Calculated properties

When a LaYO$_{3}$ (001) [Pnma]/HfO$_{2}$ (100) [P4$_{2}$/nmc] junction is calculated with r²SCAN+rVV10, the ideal work of separation (W$_{sep}$) is 2.59 J/m2, the shortest interatomic distance across the interface is 2.02 angstrom and the interface dipole (ID) is -1.57 eV.

When a PtSn$_{2}$ (111) [Fm$\bar{3}$m]/Cu (111) [Fm$\bar{3}$m] junction, coincidence cell 2 is calculated with r²SCAN+rVV10, the ideal work of separation (W$_{sep}$) is 1.94 J/m2, the shortest interatomic distance across the interface is 2.63 angstrom and the ΔΦ (film relative to the substrate) is -0.639 eV.

We ran r²SCAN+rVV10 on a Cu (100) [Fm$\bar{3}$m]/BiVO$_{4}$ (010) [Pbcn] junction and found that its shortest interatomic distance across the interface is 1.97 angstrom and its interface dipole (ID) is -0.391 eV.

We ran a dielectric-dependent hybrid with spin–orbit coupling on SrSnO3/LaScO3 on LaScO3(001) and found that its valence band step from the second layer to the first layer is -0.590 eV, its computed band gap of the first layer is 4.25 eV and its computed band gap of the second layer is 6.17 eV.

We ran r²SCAN+rVV10 on a ZnTe (110) [F$\bar{4}$3m]/CuInSe$_{2}$ (101) [I$\bar{4}$2d] junction, coincidence cell 2 and found that its ideal work of separation (W$_{sep}$) is 0.305 J/m2, its shortest interatomic distance across the interface is 2.48 angstrom and its interface dipole (ID) is -0.403 eV.

When the SrMg$_{2}$N$_{2}$ (10$\bar{1}$1) [P$\bar{3}$m1]/Al$_{2}$O$_{3}$ (01$\bar{1}$2) [R$\bar{3}$c] heterointerface, coincidence cell 2 is calculated with r²SCAN+rVV10 with HSE06 band edges, the valence band step from the substrate to the film is 3.36 eV and the conduction band step from the substrate to the film is -1.89 eV.

When a HfN (100) [Fm$\bar{3}$m]/SrSe (100) [Fm$\bar{3}$m] junction, coincidence cell 2 is calculated with r²SCAN+rVV10 (remark: this method failed a lab check: work of separation), the ideal work of separation (W$_{sep}$) is 0.669 J/m2.

When a Dy (10$\bar{1}$0) [P6$_{3}$/mmc]/Ba$_{2}$ZrS$_{4}$ (001) [I4/mmm] junction is calculated with r²SCAN+rVV10, the shortest interatomic distance across the interface is 2.64 angstrom and the interface dipole (ID) is 1.21 eV.

When a MgPd (111) [Pm$\bar{3}$m] contact to Cu$_{2}$MgSiSe$_{4}$ (010) [Pmn2$_{1}$] is calculated with r²SCAN+rVV10 with HSE06 band edges (remark: this method failed a lab check: a barrier's change between two metals on one substrate), the Schottky barrier Φ$_{n}$ is 1.05 eV and the Schottky barrier Φ$_{p}$ is 1.07 eV.

We ran r²SCAN+rVV10 on a LaOCl/BiTeBr heterobilayer and found that its binding energy per unit area is 9.47 meV Å⁻², its van der Waals gap is 3.33 angstrom and its interfacial dipole shift is -0.0222 eV.

We ran r²SCAN+rVV10 with HSE06 band edges on Zn (0001) on an ilmenite-structured ZnTiO$_{3}$ (10$\bar{1}$4) substrate and found that its Schottky barrier Φ$_{n}$ is 0.843 eV.

We ran HSE on CdGa$_{4}$As$_{4}$S (R3m) and found that its computed E$_{g}$^dir is 1.33 eV.

When F-43m LiZnN(110) on P-4m2 AlInP2(100) [zincblende (110)], fit 3 is calculated with r²SCAN+rVV10, the ideal work of separation (W$_{sep}$) is 1.42 J/m2, the shortest interatomic distance across the interface is 1.73 angstrom and the interface dipole (ID) is -1.77 eV.

When a Pd (100) [Fm$\bar{3}$m] contact to BiGaO$_{3}$ (100) [Pcca], coincidence cell 3 is calculated with r²SCAN+rVV10 with HSE06 band edges (remark: this method failed a lab check: a barrier's change between two metals on one substrate), the Schottky barrier Φ$_{n}$ is 0.944 eV and the Schottky barrier Φ$_{p}$ is 2.00 eV.

When a Sr (0001) [P6$_{3}$/mmc]/CuAl (001) [C2/m] junction, coincidence cell 2 is calculated with r²SCAN+rVV10, the ideal work of separation (W$_{sep}$) is 2.05 J/m2, the shortest interatomic distance across the interface is 2.90 angstrom and the ΔΦ (film relative to the substrate) is -1.73 eV.

We ran r²SCAN+rVV10 on a Na$_{2}$Se (111) [Fm$\bar{3}$m]/WSe$_{2}$ (0001) [P6$_{3}$/mmc] junction and found that its ideal work of separation (W$_{sep}$) is 0.265 J/m2, its shortest interatomic distance across the interface is 3.00 angstrom and its interface dipole (ID) is -0.386 eV.

When an Al (110) [Fm$\bar{3}$m]/Mo$_{3}$B$_{2}$ (100) [P4/mbm] junction, coincidence cell 2 is calculated with r²SCAN+rVV10, the ideal work of separation (W$_{sep}$) is 4.22 J/m2, the shortest interatomic distance across the interface is 2.15 angstrom and the ΔΦ (film relative to the substrate) is 0.383 eV.

When a HfSe$_{2}$/GeS heterobilayer is calculated with HSE06 with r²SCAN's spin-orbit shift, the computed band gap of the bottom layer is 2.38 eV and the computed band gap of the top layer is 1.13 eV.

When YNiOs (Imma) is calculated with r²SCAN+rVV10, the r2SCAN+rVV10 work of adhesion W$_{ad}$ with Cu(111) is 2.97 J/m2 and the wetting ratio with the copper (111) surface calculated using r2SCAN with the rVV10 van der Waals correction is 0.798.

When an IrO$_{2}$ (100) [P4$_{2}$/mnm]/SiC$_{2}$N$_{4}$ (110) [Pn$\bar{3}$m] junction is calculated with r²SCAN+rVV10, the shortest interatomic distance across the interface is 1.62 angstrom and the interface dipole (ID) is 0.984 eV.

We ran r²SCAN+rVV10 on R-3 ZnSnF6(01-12) on P63mc AlN(11-20) and found that its ideal work of separation (W$_{sep}$) is 2.19 J/m2, its shortest interatomic distance across the interface is 1.74 angstrom and its interface dipole (ID) is 3.07 eV.

We ran r²SCAN+rVV10 on a RuIn$_{3}$ (001) [P4$_{2}$/mnm]/Al$_{2}$O$_{3}$ (01$\bar{1}$2) [R$\bar{3}$c] junction and found that its ideal work of separation (W$_{sep}$) is 0.937 J/m2, its shortest interatomic distance across the interface is 2.19 angstrom and its interface dipole (ID) is -0.0149 eV.

We ran r²SCAN+rVV10 on P63/mcm Ti5Si3(10-10) on I-43d Bi4Si3O12(110) and found that its shortest interatomic distance across the interface is 1.81 angstrom and its interface dipole (ID) is -0.541 eV.

We ran r²SCAN+rVV10 on a MgCl$_{2}$ (0001) [P$\bar{3}$m1]/C (110) [Fd$\bar{3}$m] junction and found that its ideal work of separation (W$_{sep}$) is 0.250 J/m2, its shortest interatomic distance across the interface is 3.34 angstrom and its interface dipole (ID) is -0.0520 eV.

When an In$_{0.9375}$Al$_{0.0625}$As$_{0.875}$Sb$_{0.125}$/In$_{0.3125}$Al$_{0.375}$Ga$_{0.3125}$As$_{0.5}$Sb$_{0.5}$ heterostructure (substrate: GaSb(001)) is calculated with HSE06 with spin–orbit coupling, the conduction band step from the first layer to the second layer is 0.678 eV, the valence band step from the second layer to the first layer is -0.130 eV, the computed band gap of the first layer is 0.250 eV and the computed band gap of the second layer is 0.799 eV.

When an Ir (100) [Fm$\bar{3}$m]/NiSi (001) [Pnma] junction is calculated with r²SCAN+rVV10, the ideal work of separation (W$_{sep}$) is 5.13 J/m2, the shortest interatomic distance across the interface is 2.30 angstrom and the ΔΦ (film relative to the substrate) is 1.11 eV.

When a LaNi$_{2}$ (110) [Fd$\bar{3}$m] contact to KNdS$_{2}$ (10$\bar{1}$4) [R$\bar{3}$m] is calculated with r²SCAN+rVV10 with HSE06 band edges (remark: this method failed a lab check: a barrier's change between two metals on one substrate; 4f levels left out), the Schottky barrier Φ$_{n}$ is 0.275 eV and the Schottky barrier Φ$_{p}$ is 2.80 eV.

We ran r²SCAN+rVV10 on an Al$_{4}$CO$_{4}$ (110) [Cmc2$_{1}$]/Ag$_{2}$SO$_{4}$ (001) [Fddd] junction, coincidence cell 2 and found that its ideal work of separation (W$_{sep}$) is 1.27 J/m2, its shortest interatomic distance across the interface is 1.87 angstrom and its interface dipole (ID) is 0.381 eV.

When Fddd Sc2Se3(001) on Fm-3m SnTe(110) is calculated with r²SCAN+rVV10 with HSE06 band edges, the valence band step from the substrate to the film is -0.828 eV and the conduction band step from the substrate to the film is 0.166 eV.

When Fm-3m RbI(100) on Pnma Sr3GeO(010), fit 3 is calculated with r²SCAN+rVV10 with HSE06 band edges, the valence band step from the substrate to the film is -4.29 eV and the conduction band step from the substrate to the film is -0.341 eV.

We ran r²SCAN+rVV10 on rock salt ZnO and found that its E$_{form}$ is -1.59 eV atom⁻¹. Experimentally, ZnO (zincite, P63mc) has a formation enthalpy of -348.3 kJ/mol, or -1.805 eV/atom (298 K).

We ran r²SCAN+rVV10 on a Be (10$\bar{1}$0) [P6$_{3}$/mmc]/LaVO$_{4}$ (001) [P2$_{1}$/c] junction (remark: this method failed a lab check: work of separation) and found that its ideal work of separation (W$_{sep}$) is 1.36 J/m2.